Calculations on BaTi2O3F4 (space group Fmm2) with r²SCANh (remark: without LO-TO splitting) yield an ω_max(Γ) of 782 cm⁻¹.

Calculations on Ag3Sn3Ge2P6 (space group I-43m, no. 217) with HSEsol yield a V/N of 21.5 Å3/atom.

With r²SCAN, we obtain for Na2AuP (space group Cmcm, no. 63) a total magnetic moment per atom of 0.00 Bohr magnetons per atom.

With an optimally tuned hybrid with spin-orbit coupling, we obtain for CsTiWO4(AsO4) (space group P3, no. 143) a calculated electronic band gap of 5.96 eV.

Calculations on Ba2CaMg2As2F4 (space group I4/mmm) (wavelength: 193) with HSE06 yield a HSE06 refractive index at 193 nm of 1.17 and a double refraction at 193 nm calculated from HSE06 hybrid-functional bands of 0.253.

Calculations on Y2HfO5 (space group C2/c, no. 15) with r²SCAN yield a V/N of 13.6 Å3/atom.

Calculations on Cu4TiTeSe3 (space group R3m) with HSE06 yield a V/N of 21.1 Å3/atom.

With r²SCAN, we obtain for Pr2MgNiO6 (space group R-3, no. 148) a B0 of 173 GPa.

With r²SCANh, we obtain for orthorhombic Bi4Ti3O12 (space group Aea2, no. 41) a total magnetic moment per atom of 0.00 Bohr magnetons per atom.

Calculations on GeIrSe (space group Pca21, no. 29) with r²SCAN+rVV10 yield a G of 25 GPa and a Young's modulus (Y) of 72 GPa.

Calculations on Mg2In (space group P-62m) with r²SCAN yield a V/N of 22.6 Å3/atom.

With r²SCAN+rVV10, we obtain for a (010)-oriented TaTe5 surface (space group Cmcm, no. 63) an E_surf of 0.15 J/m².

Calculations on Mg2Cu (space group Fddd, no. 70) (spin-orbit: if heavy) with phonons alone in r²SCAN, at 300 K yield an electron-phonon resistivity ρe-ph at T = 300 K of 6.30 μΩ·cm and an electron MFP at 300 K (r²SCAN, incl. SOC correction if any) of 23.9 nm. In experiments on it, the resistivity is 11.9 μΩ cm (298 K, printed as conductivity).

With Boltzmann equation in the hybrid HSE06, we obtain for ZnGeTeO6 (space group P312, no. 149) (temperature: 300) an average lattice thermal conductivity at 300 K (HSE06) of 6.4 W/mK, a lowest principal lattice thermal conductivity (LTC) at 300 K from an HSE06 phonon BTE calculation of 4.50 W/mK, a κL,max/κL,min at 300 K (HSE06, BTE) of 1.64, a phonon ⟨Γ/ω⟩ at 300 K (HSE06, BTE) of 1.79 % and a proportion of lattice thermal conductivity due to interband phonon tunnelling at 300 K (Boltzmann transport, HSE06) of 4.18 %.

Calculations on PdF2 (space group Pa-3, no. 205) with r²SCAN yield a total magnetic moment per atom of 0.00 Bohr magnetons per atom.

With r²SCAN+rVV10, we obtain for In3SbTe2 (space group Immm, no. 71) a G of 27 GPa and a Young's modulus (Y) of 68 GPa.

Calculations on Sc17Ti18N36 (space group I-4m2, no. 119) with r²SCAN yield a theoretical density of 4.79 g/cm3, a cohesive energy Ec of 6.58 eV atom⁻¹ and a N(EF) of 0.28 per eV per atom.

With r²SCAN+rVV10, we obtain for the (111) surface of Cs2KSb (space group F-43m) (another cut) (remark: may be polar) an E_surf of 0.32 J/m².

With r²SCAN+rVV10, we obtain for NH4Al6(C3H6ON5)F20·H2O (space group P1, no. 1) a B0 of 37 GPa.

With r²SCAN+rVV10, we obtain for the (311) surface of ReTeSe (space group F-43m) (remark: may be polar) an E_surf of 0.96 J/m².

With r²SCAN+U, we obtain for CuZnF4 (space group C2/m, no. 12) a theoretical density of 4.95 g/cm3 and an energy relative to the most stable decomposition products of 5 meV/atom.

With r²SCAN, we obtain for ZnGaPS (space group P3m1, no. 156) a theoretical density of 4.11 g/cm3, an energy relative to the most stable decomposition products of 27 meV/atom and a cohesive energy Ec of 3.39 eV atom⁻¹.

Calculations on a (100)-oriented Hf3ZrNb2Al2 surface (space group Pm, no. 6) with r²SCAN yield an E_surf of 1.90 J/m².

With r²SCAN, we obtain for Ga19Sb15P4 (space group R3, no. 146) a total magnetic moment per atom of 0.00 Bohr magnetons per atom.